At the r2SCAN+rVV10 level, the band of the O-H stretch of OH bonded to Si (2 modes per cell) at the reacting site before the step O-H* + Mo(NtBu)2(NMe2)2 → O-Mo(NtBu)2(NMe2)* + HNMe2 on α-cristobalite SiO2(101) with 4.9 single silanols per nm² (1.6 nm² cell) (remark: not checked against measurements) shows an infrared intensity per cell for polarization perpendicular to the surface of 7.8 km/mol.
According to hybrid DFT (HSE06), nitrogen incorporated in place of oxygen in an amorphous In-Zn-O network (In-to-Zn ratio of 5 to 1) (O site, originally CN = 4 with r(O–In) = 2.08, 2.13, 2.17, 2.27 Å) (remark: a learned potential made the glass; not checked against measurements, and a related check on crystals missed; one site in one model) has an O vacancy filling energy relative to ½N₂ (q = 0 empty, q = -1 filled, E_F at the CBM, negative if exothermic) of 0.95 eV and an O vacancy filling energy relative to ½N₂ (q = +2 empty, q = -1 filled, E_F at the CBM, negative if exothermic) of 1.77 eV.
At the DFT-PBEsol level, H at the Σ5 (001) twist boundary in body-centred cubic Mo (0.99 nm² per solute atom) (remark: only its sign in r2SCAN was checked against measurements) shows a Rice-Wang strengthening energy per solute atom (positive = strengthening, negative = embrittling), solute left at its as-cleaved site of -0.33 eV.
At the transition-state theory with Eckart tunneling on PBE0-D3(BJ)//ωB97X-D3(BJ) level, the vapor-phase ligand metathesis of SiH₂Cl₂ with SiH₃N(CH₃)₂ giving SiHCl₂N(CH₃)₂ and SiH₄ (remark: not checked against measurements; part of the path wasn't followed, so the barrier may be higher) shows a log10 k at 100 °C (high-pressure limit, k in cm³ molecule⁻¹ s⁻¹) of -24.7, a log10 k at 200 °C (high-pressure limit, k in cm³ molecule⁻¹ s⁻¹) of -22.8, a log10 k at 300 °C (high-pressure limit, k in cm³ molecule⁻¹ s⁻¹) of -21.5 and a log10 k at 400 °C (high-pressure limit, k in cm³ molecule⁻¹ s⁻¹) of -20.6.